Calculated properties

compound  symmetry  method  result
CsCl-type NH4F  -  r2SCAN+rVV10  N-site V_zz 0.00 ×10²¹ V/m²; H-site V_zz 2.53 ×10²¹ V/m²; η_Q(H) 0.00; abs(C_Q) for H 0.175 MHz; highest H NQR frequency 0.131 MHz; F-site V_zz 0.00 ×10²¹ V/m²
SrPtSn  P-62m  DFT-r2SCAN  Sr-site V_zz -4.06 ×10²¹ V/m²; η_Q(Sr) 0.57; abs(C_Q) for Sr 29.9 MHz; highest Sr NQR frequency 4.86 MHz; Sn-site V_zz 7.83 ×10²¹ V/m²; η_Q(Sn) 0.78
LaScCu2Sn2  P-3m1  DFT-r2SCAN  Sn-site V_zz 2.77 ×10²¹ V/m²; η_Q(Sn) 0.00
La2CoCu  P2_1/m  DFT-r2SCAN  Co-site V_zz -4.31 ×10²¹ V/m²; η_Q(Co) 0.85; abs(C_Q) for Co 43.8 MHz; highest Co NQR frequency 8.66 MHz; Cu-site V_zz -6.21 ×10²¹ V/m²; η_Q(Cu) 0.08